Computed values

| formula | symmetry | functional | result | lab value |
|---|---|---|---|---|
| Pb2HgO2(SO4) | P-1 | r2SCAN meta-GGA | theoretical density 7.40 g/cc; formation energy with respect to competing phases -10 meV atom⁻¹; E_coh 3.92 eV atom⁻¹ | - |
| KAgZrS₃ (potassium silver zirconium sulfide) | P2₁/m | r2SCAN meta-GGA | theoretical density 3.89 g/cc; formation energy with respect to competing phases -17 meV atom⁻¹; E_coh 4.43 eV atom⁻¹ | - |
| KSnAs | P63mc | r²SCAN+rVV10 | theoretical density 4.16 g/cc; formation energy with respect to competing phases -36 meV atom⁻¹; E_coh 2.99 eV atom⁻¹ | - |
| Sn7WO16 | Immm | r²SCANh | theoretical density 7.37 g/cc; formation energy with respect to competing phases 40 meV atom⁻¹ | - |
| TlScS₂ (thallium scandium sulfide) | R3̄m | r2SCAN meta-GGA | theoretical density 5.59 g/cc; formation energy with respect to competing phases -19 meV atom⁻¹; E_coh 4.58 eV atom⁻¹ | - |
| Mg₆PtAg₅ intermetallic | Cmmm | r2SCAN meta-GGA | theoretical density 6.94 g/cc; formation energy with respect to competing phases 3 meV atom⁻¹; E_coh 2.86 eV atom⁻¹; N(EF) 0.30 per eV per atom | - |
| Sr₂₃LuZr₄O₃₂ (strontium lutetium zirconium oxide) | Cmmm | r2SCAN meta-GGA | theoretical density 4.93 g/cc; formation energy with respect to competing phases 44 meV atom⁻¹; E_coh 5.81 eV atom⁻¹; N(EF) 0.14 per eV per atom | - |
| Ca3Ni4Sn4 | I-43m | r2SCAN meta-GGA | theoretical density 5.99 g/cc; formation energy with respect to competing phases 16 meV atom⁻¹; E_coh 3.90 eV atom⁻¹; N(EF) 0.61 per eV per atom | - |
| Fe₆CoGa intermetallic | P4/mmm | r2SCAN meta-GGA | theoretical density 8.10 g/cc; formation energy with respect to competing phases 23 meV atom⁻¹; E_coh 4.55 eV atom⁻¹; N(EF) 0.34 per eV per atom | - |
| NaAlTe₂ (sodium aluminum telluride) | I4/mcm | r²SCAN+rVV10 | theoretical density 4.41 g/cc; formation energy with respect to competing phases -4 meV atom⁻¹; E_coh 3.27 eV atom⁻¹ | - |
| K7Ca8Bi8MgCl48 | P1 | HSEsol | theoretical density 2.96 g/cc; formation energy with respect to competing phases 33 meV atom⁻¹ | - |
| LaCuCdP₂ (lanthanum copper cadmium phosphide) | P3m1 | r2SCAN meta-GGA | theoretical density 5.85 g/cc; formation energy with respect to competing phases 5 meV atom⁻¹; E_coh 3.97 eV atom⁻¹ | - |
| Sc₂BiSe (scandium bismuth selenide) | P6̄m2 | r2SCAN meta-GGA | theoretical density 6.49 g/cc; formation energy with respect to competing phases 64 meV atom⁻¹; E_coh 4.49 eV atom⁻¹; N(EF) 0.50 per eV per atom | - |
| Sc2CoZn | P4/mmm | r2SCAN meta-GGA | theoretical density 5.19 g/cc; formation energy with respect to competing phases -7 meV atom⁻¹; E_coh 3.94 eV atom⁻¹; N(EF) 0.51 per eV per atom | - |
| DyCoSn intermetallic | Pnma | DFT (PBEsol) | theoretical density 9.73 g/cc; formation energy with respect to competing phases -3 meV atom⁻¹; N(EF) 0.71 per eV per atom | - |
| Cu₃As (copper arsenide) | I4̄3d | DFT (PBEsol) | theoretical density 8.22 g/cc; formation energy with respect to competing phases 15 meV atom⁻¹; N(EF) 0.21 per eV per atom | density = 8 g/cm³ (cubic) |
| La₂O (lanthanum oxide) | P3̄m1 | r2SCAN meta-GGA | theoretical density 6.39 g/cc; E_coh 5.50 eV atom⁻¹; N(EF) 0.461 per eV per atom | - |
| RbCd₂Cl₅ (rubidium cadmium chloride) | Cmcm | r²SCAN+rVV10 | theoretical density 3.88 g/cc; formation energy with respect to competing phases 15 meV atom⁻¹; E_coh 2.92 eV atom⁻¹ | - |
| AcNbO₄ (actinium niobium oxide) | I4₁/a | r2SCAN meta-GGA | theoretical density 6.94 g/cc; formation energy with respect to competing phases -104 meV atom⁻¹; E_coh 6.96 eV atom⁻¹ | - |
| Ba3 Fe3 O14 Si2 Ta1 | P321 | r²SCAN+U | theoretical density 5.16 g/cc; formation energy with respect to competing phases -1 meV atom⁻¹ | - |
| K₂PtIn intermetallic | P4/nmm | r2SCAN meta-GGA | theoretical density 4.30 g/cc; formation energy with respect to competing phases 28 meV atom⁻¹; E_coh 2.75 eV atom⁻¹; N(EF) 0.47 per eV per atom | - |
| Lu₂Pt intermetallic | Pnma | r²SCAN+rVV10 | theoretical density 13.27 g/cc; E_coh 6.14 eV atom⁻¹; N(EF) 0.775 per eV per atom | - |
| YHfSn intermetallic | P4/nmm | DFT (PBEsol) | theoretical density 8.57 g/cc; formation energy with respect to competing phases 15 meV atom⁻¹; N(EF) 0.76 per eV per atom | - |
| Ba₂AgAl₇ intermetallic | P4mm | r2SCAN meta-GGA | theoretical density 4.04 g/cc; formation energy with respect to competing phases 10 meV atom⁻¹; E_coh 3.49 eV atom⁻¹; N(EF) 0.32 per eV per atom | - |
| Pt₉Ag₁₇As (platinum silver arsenide) | R3m | DFT (PBEsol) | theoretical density 14.09 g/cc; formation energy with respect to competing phases 37 meV atom⁻¹; N(EF) 0.44 per eV per atom | - |
| Fe₃Pt₄Ga intermetallic | Pmmm | r2SCAN meta-GGA | theoretical density 14.95 g/cc; formation energy with respect to competing phases 31 meV atom⁻¹; E_coh 5.35 eV atom⁻¹; N(EF) 0.46 per eV per atom | - |
| Mo2Te3Se | P21/m | r²SCAN+rVV10 | theoretical density 7.37 g/cc; formation energy with respect to competing phases 15 meV atom⁻¹; E_coh 4.11 eV atom⁻¹ | - |
| C1 Cu1 Nb2 S2 | P3m1 | r2SCAN meta-GGA | theoretical density 6.13 g/cc; formation energy with respect to competing phases 36 meV atom⁻¹; E_coh 5.90 eV atom⁻¹; N(EF) 0.25 per eV per atom | - |
| Ti₆N₅ (titanium nitride) | C2/m | r2SCAN meta-GGA | theoretical density 5.23 g/cc; formation energy with respect to competing phases -31 meV atom⁻¹; E_coh 6.59 eV atom⁻¹; N(EF) 0.45 per eV per atom | - |
| TiVIr₂ intermetallic | Cmcm | r2SCAN meta-GGA | theoretical density 14.01 g/cc; formation energy with respect to competing phases -8 meV atom⁻¹; E_coh 6.68 eV atom⁻¹; N(EF) 0.54 per eV per atom | - |
| PrIn₂Bi intermetallic | P4/mmm | r2SCAN meta-GGA | theoretical density 8.56 g/cc; formation energy with respect to competing phases 63 meV atom⁻¹; N(EF) 0.43 per eV per atom | - |
| Ga1 O4 Sb1 | Cmmm | r2SCAN meta-GGA | theoretical density 6.56 g/cc; formation energy with respect to competing phases -99 meV atom⁻¹; E_coh 4.59 eV atom⁻¹ | Ga1 O4 Sb1 (tetragonal, P42/mnm): density = 6.57 g/cm³ (powder, from lattice parameters, X-ray density) |